Task: estimate the r²SCAN result for Ca<sub>2</sub>LaPt<sub>2</sub> (space group P2<sub>1</sub>/m, no. 11).
Answer: C<sub>abs</sub>/V of a small sphere in water (400–700 nm) 24 μm²/μm³ and C<sub>abs</sub>/V of a small sphere in water (700–1350 nm) 7.7 μm²/μm³

Q: What does r²SCAN give for CoFe<sub>2</sub>Ti<sub>3</sub> (space group P4/mmm, no. 123)?
A: The λ at the reflectance dip is 520 nm and the reflectivity at the bottom of the spectral dip is 51 %.

Task: estimate the r²SCAN result for CuAuS4 (space group P21/m).
Answer: 3d orbital population per Cu atom (occupied states) 9.7, copper 3d band centre (filled states only, valence band top at zero) -2.01 eV, 5d orbital population per Au atom (occupied states) 9.2, gold 5d band centre (filled states only, valence band top at zero) -4.81 eV, 3p orbital population per S atom (occupied states) 4.4 and sulfur 3p band centre (filled states only, valence band top at zero) -4.00 eV

Task: estimate the r2SCAN+U result for F<sub>12</sub>Fr<sub>2</sub>Mo<sub>3</sub>Tl (space group R-3m, no. 166).
Answer: hole effective mass m<sub>h</sub>* in the (001) plane 3.0 m₀ and hole mass parallel to the c-axis 19 m₀

Task: estimate the r2SCAN+U shifted to the HSE06 gap result for Pb2V5O12 (space group P2/c).
Answer: n(0) 2.13, electronic contribution to the dielectric constant 4.53, n at 589 nm 2.19, static electronic birefringence 0.241, birefringence Δn at 589 nm 0.258 and Abbe number V<sub>d</sub> 23

Q: What does r²SCAN give for O<sub>12</sub>TeY<sub>6</sub> (space group R-3, no. 148)?
A: The calculated direct gap E<sub>g</sub>^dir is 3.84 eV and the calculated electronic band gap E<sub>g</sub> with SOC included is 3.69 eV.

Q: What does r2SCAN+U shifted to the HSE06 gap give for NaLiMnCl4 (space group Imma)?
A: The a-axis refractive index at 589 nm is 1.68, the refractive index for 589 nm light polarised parallel to the b-axis is 1.70 and the refractive index n in the crystallographic c direction at λ = 589 nm is 1.70.

Task: estimate the r2SCAN+rVV10 result for K<sub>2</sub>MnPo<sub>2</sub> (space group Ibam, no. 72).
Answer: splitting between the top valence band and the next same-spin band 0.00 eV